Simulation summary

Formula  Space group  Case  Theory  Result
InFe2O4  C2/m  -  r2SCAN  ρ 5.85 g cm⁻³; energy above the convex hull of competing phases 42 meV per atom; cohesive energy per atom 4.94 eV atom⁻¹
CuPt-ordered AlGaAs2  -  -  r2SCAN+rVV10  volume per atom 22.6 Å3/atom
InZnAgSe3  Cm  -  the study of doping limits (r2SCAN+rVV10, against HSE06's band edges)  CBM energy minus n-type Fermi-level pinning energy 0.04 eV; p-type pinning level E_pin − E_VBM 0.09 eV
Rh3Mg2Si  P63/mmc  -  r2SCAN  shear modulus G 65 GPa; modulus of elasticity 172 GPa
α-Hf  -  dilute Nb impurity  r2SCAN  ΔH_sol(Nb on Hf site) 0.59 eV; enthalpy of solution of Nb substituting for Hf at the solubility limit 0.59 eV; relaxation volume of Nb on the Hf site -4.1 Å³
Bi2Fe  I4/mcm  -  r2SCAN  calculated VBM–CBM gap 0.00 eV
Sn3WO6  C2/c  interstitial C  r2SCAN+rVV10, against HSE06's band edges  donor ionization energy 1.28 eV; energy of the defect's acceptor level (E_VBM = 0) 1.39 eV; depth of the deepest CTL from the closest band edge 1.28 eV
B2 GaNi  -  (110) surface  the study of adsorption in HSE06+D4 (starting from r2SCAN's structures)  energy of adsorption of oxygen from D4-corrected HSE06 0.71 eV; energy of adsorption of nitrogen from D4-corrected HSE06 1.16 eV; difference in adsorption energies ΔE_ads(N) − ΔE_ads(O) from D4-corrected HSE06 0.45 eV
Mg3InGaO6  R3m  (11-26) surface  r2SCAN  γ_surf 1.54 J m⁻²
NaCl-type AgF  -  neutral Ag-site vacancy  r2SCAN+rVV10  total magnetic moment difference (cell with one vacancy minus perfect cell) 0.00 μ_B
rock-salt RbCl  Fm-3m  -  r2SCAN+rVV10  surface energy of the most stable (111) termination 0.45 J m⁻²
In4CdAs4Se  R3m  (01-120) surface  band alignment in G0W0 (on r2SCAN's bands)  G₀W₀ ionisation potential (IP) 5.62 eV; G0W0 electron affinity of the most stable surface 5.28 eV
Al10Ge2O19  Cmc21  -  r2SCAN, averaged at 300 K, over all directions  average effective mass of holes 8.26 m₀
Cu16Zn7Sn8VS32  P1  -  r2SCAN  E_form -0.57 eV atom⁻¹
Al7CuSr2  P4mm  -  r2SCAN  rms Fermi velocity 6.91 10⁵ m/s; a-axis plasma energy ħω_p 4.77 eV; b-axis plasma energy ħω_p 4.77 eV; plasma energy along the c direction 1.91 eV
ScNi2Ge3  I4/mmm  dilute Ga solute  r2SCAN  enthalpy of solution of Ga -0.24 eV; E_sol(Ga) at the solubility limit 0.12 eV; V(cell with one Ga solute) − V(pristine cell) -0.4 Å³; heat of solution at saturation minus that from the element 0.36 eV
SnLu3C  Pm-3m  (310) surface  r2SCAN+rVV10  γ_surf 1.69 J m⁻²
Zr4CuS8  F-43m  (100) surface  r2SCAN  *OH adsorption energy ΔE from r2SCAN -1.02 eV
CaSn2F6  P-1  (012) surface  r2SCAN+rVV10  γ_surf 0.31 J m⁻²
D022 TiAl3  I4/mmm  interstitial H  r2SCAN  binding energy of a single interstitial H atom -0.24 eV; relaxation volume Ω_rel of an interstitial hydrogen atom 1.6 Å³; M_tot(host cell + one H atom) − M_tot(host cell) 0.00 μ_B
L10 PtNi  P4/mmm  (101) surface  r2SCAN  r²SCAN ΔE_ads(H) -0.43 eV; r²SCAN ΔE_ads(S) -1.669 eV; E_ads(H) − E_ads(S) (r2SCAN) 1.24 eV
OsLaNaH6  F-43m  -  HSE06  calculated VBM–CBM gap 3.73 eV
TcTiHf  Imma  -  r2SCAN  bulk modulus B 171 GPa
Sc7LaAg8Cs16Br48  Fm-3m  -  r2SCAN, without spin-orbit coupling, over all directions  electron band mass 14.61 m₀